| crystal | case | functional | remark | result |
|---|---|---|---|---|
| a-InGaZnO (In:Ga:Zn = 3:2:1) | In atom (bonded to 6 O; to 5 O without the defect; 2.66 Å from the defect) at an O vacancy (charge 0; the missing O was bonded to 1 In and 2 Ga; nearest metals Ga at 1.5 Å, Ga at 1.7 Å, In at 2.7 Å, Ga at 3.3 Å and Zn at 3.6 Å) | HSE06 on r²SCAN geometries | such values missed their lab check, which had only other elements; a learned potential made the glass | C_Q(¹¹⁵In) 240 MHz |
| amorphous In-Ga oxide (In:Ga = 2:1) | In atom (bonded to 6 O; 3.21 Å from the defect) at an O vacancy holding one H (charge -1; as H on metal; the missing O was bonded to 1 In and 2 Ga; nearest metals Ga at 1.7 Å, Ga at 1.9 Å, In at 1.9 Å, In at 3.2 Å and In at 3.3 Å) | r²SCAN | such values missed their lab check, which had only other elements; a learned potential made the glass; it may ionize in a larger cell; metals trap two of the electrons, and in HSE06 such forms are almost never as stable as charge +1 | C_Q(¹¹⁵In) -195 MHz; electric-field-gradient (EFG) asymmetry η 0.02 |
| amorphous oxide of In and Ga in the atomic ratio 3:1 | In atom (bonded to 6 O; to 5 O without the defect; 3.23 Å from the defect) at interstitial H (charge -1; as a hydroxyl; nearest metals In at 2.5 Å, In at 2.5 Å, In at 2.6 Å, In at 2.8 Å and In at 3.2 Å) | HSE06 on r²SCAN geometries | such values missed their lab check, which had only other elements; a learned potential made the glass; metals trap two of the electrons, and in HSE06 such forms are almost never as stable as charge +1; includes a lasting rearrangement of the glass | C_Q(¹¹⁵In) -163 MHz |
| amorphous oxide of In and Zn in the atomic ratio 1:2 | In atom (bonded to 6 O at 2.15 to 2.30 Å), non-defective cell, melt-quench realization 3 | LAK on r²SCAN geometries | such values missed their lab check, which had only other elements; a learned potential made the glass | C_Q(¹¹⁵In) 112 MHz |
| a-InGaZnO (In:Ga:Zn = 10:1:1) | In atom (bonded to 5 O; 3.17 Å from the defect) at an O vacancy (charge +2; the missing O was bonded to 2 In and 1 Zn; nearest metals Zn at 1.9 Å, In at 2.2 Å, In at 2.3 Å, In at 3.2 Å and In at 3.5 Å) | LAK on r²SCAN geometries | such values missed their lab check, which had only other elements; a learned potential made the glass | C_Q(¹¹⁵In) 178 MHz |
| amorphous oxide of In and Zn in the atomic ratio 5:1 | In atom (bonded to 5 O; 3.03 Å from the defect) at interstitial H (charge -1; as a hydroxyl; nearest metals Zn at 2.3 Å, Zn at 2.6 Å, In at 2.7 Å, In at 2.7 Å and In at 3.0 Å) | HSE06 on r²SCAN geometries | such values missed their lab check, which had only other elements; a learned potential made the glass; it may ionize in a larger cell; metals trap two of the electrons, and in HSE06 such forms are almost never as stable as charge +1; includes a lasting rearrangement of the glass | C_Q(¹¹⁵In) 326 MHz |
| amorphous In-Zn oxide (In:Zn = 2:1) | In atom (with a share of the trapped electrons; neighbours O at 2.13, 2.18 and 2.23 Å; H at 2.41 Å; nearest metal Zn at 2.83 Å; 1.41 Å from the defect) at an O vacancy with one H 2.8 Å away (charge -1; as H on metal; the missing O was bonded to 3 In; the metals nearest to the vacant site are In at 1.4 Å, Zn at 2.0 Å, Zn at 2.4 Å, In at 2.5 Å and Zn at 3.2 Å) | HSE06 on r²SCAN geometries | such values missed their lab check, which had only other elements; a learned potential made the glass; the structure isn't a minimum in HSE06; it may ionize in a larger cell; metals trap two of the electrons, and in HSE06 such forms are almost never as stable as charge +1 | C_Q(¹¹⁵In) -322 MHz; electric-field-gradient (EFG) asymmetry η 0.51 |
| amorphous In-Ga oxide (In:Ga = 1:2) | In atom (bonded to 5 O and 1 H; to 6 O without the defect; 2.10 Å from the defect) at an O vacancy holding one H (charge +1; as H on metal; the missing O was bonded to 2 In and 1 Ga; nearest metals Ga at 1.7 Å, In at 2.1 Å, In at 2.3 Å, Ga at 3.4 Å and Ga at 3.5 Å) | HSE06 on r²SCAN geometries | such values missed their lab check, which had only other elements; a learned potential made the glass | C_Q(¹¹⁵In) 163 MHz |
| amorphous In-Ga oxide (In:Ga = 1:1) | In atom (bonded to 6 O; 3.47 Å from the defect) at an O vacancy holding one H (charge -1; as H on metal; the missing O was bonded to 1 In and 2 Ga; nearest metals Ga at 2.0 Å, Ga at 2.2 Å, In at 2.3 Å, In at 2.8 Å and In at 3.5 Å) | LAK on r²SCAN geometries | such values missed their lab check, which had only other elements; a learned potential made the glass; metals trap two of the electrons, and in HSE06 such forms are almost never as stable as charge +1; includes a lasting rearrangement of the glass | C_Q(¹¹⁵In) -219 MHz |
| a-InGaZnO (In:Ga:Zn = 1:3:6) | In atom (bonded to 5 O; 3.40 Å from the defect) at interstitial H (charge +1; as a hydroxyl; nearest metals Zn at 2.3 Å, Ga at 2.5 Å, Ga at 2.6 Å, Zn at 2.7 Å and Ga at 3.1 Å) | r²SCAN | such values missed their lab check, which had only other elements; a learned potential made the glass | C_Q(¹¹⁵In) 160 MHz; electric-field-gradient (EFG) asymmetry η 0.70 |
| amorphous In-Ga-Zn oxide (In:Ga:Zn = 2:1:3) | In atom (bonded to 6 O; 3.84 Å from the defect) at interstitial H (charge +1; as a hydroxyl; nearest metals In at 2.5 Å, Zn at 2.6 Å, In at 2.6 Å, Zn at 2.7 Å and Zn at 2.8 Å) | LAK on r²SCAN geometries | such values missed their lab check, which had only other elements; a learned potential made the glass | C_Q(¹¹⁵In) 186 MHz |